First-principles data

Compound; Symmetry; Functional; Frequency of the lowest Γ-point optical mode (negative values denote imaginary frequencies) [cm-1]
Sc₄SnC₂Sb; P-6m2; HSE; 61.17
Hg2Zn3S3Te2; R3m; PET-MAD-S 1.6 (machine-learned potential); 20.63